Computed values

HSE06 run on MgNiSi3 (C2/m), Co substituting for Ni, 1 in 10 finished: density of states N(E) averaged over approximately E_F ± 0.4 eV = 0.199 states/eV per atom
PBEsol run on Bi2La3S (P-3m1), selenium at the sulfur position, sublattice concentration 1/4 finished: density of states N(E) averaged over approximately E_F ± 0.4 eV = 0.383 states/eV per atom
r2SCAN+D3(BJ)-ATM run on titanium ditelluride (P63mc), bismuth at the tellurium position (site 1 of 2), sublattice concentration 1/16 finished: density of states N(E) averaged over approximately E_F ± 0.4 eV = 0.453 states/eV per atom
TM run on L12 TiIr3 (Pm-3m), W substituting for Ir, 16.7% W finished: density of states N(E) averaged over approximately E_F ± 0.4 eV = 0.817 states/eV per atom
HSE03 run on RuCaBN (P4/nmm), oxygen at the nitrogen position, sublattice concentration 1/8 finished: density of states N(E) averaged over approximately E_F ± 0.4 eV = 0.393 states/eV per atom
HSE06 run on NiFeBaP2 (Imm2) finished: density of states N(E) averaged over approximately E_F ± 0.4 eV = 0.377 states/eV per atom, maximum local spin moment = 2.759 μB
HSE06 run on AlGa3Cu4Sc2 (P-4m2), germanium at the aluminum position, sublattice concentration 1/4 finished: density of states N(E) averaged over approximately E_F ± 0.4 eV = 0.394 states/eV per atom
optB88-vdW run on TiRu3Al2 (P4/mmm) finished: density of states N(E) averaged over approximately E_F ± 0.4 eV = 0.615 states/eV per atom
PBEsol run on RhTa2C (R-3m) finished: density of states N(E) averaged over approximately E_F ± 0.4 eV = 0.546 states/eV per atom
HISS run on Co3Si (P63/mmc), tin at the silicon position, sublattice concentration 1/6 (remark: doubtful: the cell isn't fully relaxed) finished: density of states N(E) averaged over approximately E_F ± 0.4 eV = 0.229 states/eV per atom, spin polarisation in the vicinity of the Fermi level = 1.35 %, net spin magnetic moment per cell = 34.14 μB, maximum local spin moment = 1.974 μB
PBEsol run on Al5S8 (F-43m), P substituting for S (3-fold site), 1 in 32 finished: density of states N(E) averaged over approximately E_F ± 0.4 eV = 0.233 states/eV per atom
r2SCAN+rVV10 run on W3SnS7Se (P3m1) finished: density of states N(E) averaged over approximately E_F ± 0.4 eV = 0.048 states/eV per atom
PBEsol run on GaY4AsS2 (P2/m) finished: density of states N(E) averaged over approximately E_F ± 0.4 eV = 0.357 states/eV per atom
PBEsol run on GaInNb4C2 (P-6m2), neutral indium vacancy, supercell of 32 atoms finished: density of states N(E) averaged over approximately E_F ± 0.4 eV = 0.457 states/eV per atom
r2SCAN+SOC run on In2MgP2 (P63/mmc) finished: density of states N(E) averaged over approximately E_F ± 0.4 eV = 0.043 states/eV per atom
LDA run on PdCo6 (R-3m), iridium at the cobalt position (site 1 of 3), Ir doping level: 16.7% finished: density of states N(E) averaged over approximately E_F ± 0.4 eV = 1.305 states/eV per atom, spin polarisation in the vicinity of the Fermi level = -38.22 %, net spin magnetic moment per cell = 8.451 μB, maximum local spin moment = 1.710 μB
HSE06 run on Ga6AuCa (P4/mmm), cadmium at the gold position, sublattice concentration 1/4 finished: density of states N(E) averaged over approximately E_F ± 0.4 eV = 0.253 states/eV per atom
r2SCAN-L run on HfTi3Mo4C8 (P2/m), neutral C vacancy (site 3 of 3), 32-atom cell finished: density of states N(E) averaged over approximately E_F ± 0.4 eV = 0.349 states/eV per atom
PBEsol run on tetragonal SRO (I4/mcm) finished: density of states N(E) averaged over approximately E_F ± 0.4 eV = 0.581 states/eV per atom, spin polarisation in the vicinity of the Fermi level = -15.88 %, maximum local spin moment = 0.833 μB; vs measured: SrRuO3 (perovskite, Pnma): ordered moment = 1.4 μB (for Ru, neutron diffraction)
r2SCAN run on Au5Ca4Si3 (Cm), neutral calcium vacancy (next to 7 Au, 4 Ca and 5 Si), supercell of 36 atoms (remark: doubtful: the average over energy may be far from the value at the Fermi level itself, and can even change the other way) finished: density of states N(E) averaged over approximately E_F ± 0.4 eV = 0.331 states/eV per atom
HSE06 run on TiCu7Al5 (C2), Zn substituting for Al (next to 6 Cu), 1 in 10 finished: density of states N(E) averaged over approximately E_F ± 0.4 eV = 0.282 states/eV per atom
PBEsol run on MnP-type zirconium monotelluride (Pnma) finished: density of states N(E) averaged over approximately E_F ± 0.4 eV = 0.482 states/eV per atom, Hill shear modulus = 50.01 GPa, Hill-averaged Young's modulus = 128.5 GPa, Poisson's ratio from the Hill-averaged bulk and shear moduli = 0.284, v_L (polycrystal) = 4.656 km s⁻¹, transverse elastic wave velocity in the polycrystal = 2.556 km s⁻¹
r2SCAN run on Sr3AuSn3 (P-1), neutral He interstitial, 28-atom cell finished: density of states N(E) averaged over approximately E_F ± 0.4 eV = 0.274 states/eV per atom
optPBE-vdW run on Au3Nb13 (Pmmm), neutral niobium vacancy (site 4 of 6), supercell of 32 atoms finished: density of states N(E) averaged over approximately E_F ± 0.4 eV = 1.082 states/eV per atom